Simulation summary

We ran DFT (PBEsol) on Ge-I and found that its lattice parameter a is 5.688 angstrom, its density is 5.242 g/cm^3, its mean NN distance is 2.463 angstrom and its mean interatomic distance between germanium and its 4 nearest neighbouring atoms is 2.463 angstrom. Experiment gives it a = 5.65 Å (single crystal, 300 K) and a density of 5.32 g/cm³ (diamond, 298 K).
We ran r2SCAN meta-GGA on the (11$\bar{2}$0) trigonal Al$_3$NPAs surface (space group P3m1) (3.7 Å thick film) and found that its surface energy σ is 0.34 J m⁻².
We ran DFT (PBEsol) on an ultrathin sheet of ordered Ge$_{0.5}$Si$_{0.5}$P and found that its E$_{vac}$ − E$_{CBM}$ is 4.10 eV.
We ran SevenNet-0 (machine-learned potential) on a neutral aluminum vacancy in hexagonal BaLaAl$_2$Si$_2$ (space group P6/mmm) (36-atom supercell, referenced to the pure elements) and found that its defect formation enthalpy ΔH$_f$ is 0.77 eV.
When orthorhombic ordered CuIn$_{0.5}$Al$_{0.5}$O$_2$ (space group Pnnm) is calculated with r2SCAN meta-GGA, the average electron effective mass is 0.55 m0.
When a neutral W vacancy (next to 6 S) in W2S3Se (space group R3m) (24-atom cell) is calculated with PBE+D3(BJ), the theoretical HOMO-LUMO gap is 0.000 eV.
When TaSiC2 (space group P63mc) is calculated with MACE-MPA-0 (machine-learned potential) (remark: without LO-TO splitting), the highest phonon wavenumber at q = 0 (without LO–TO splitting) is 621 cm^-1.
We ran Stillinger-Weber (force field) on orthorhombic ordered Zn$_{0.25}$Cd$_{0.75}$Te$_{0.5}$Se$_{0.5}$ (space group Cmm2) and found that its average volume per atom is 29.3 Å^3/atom.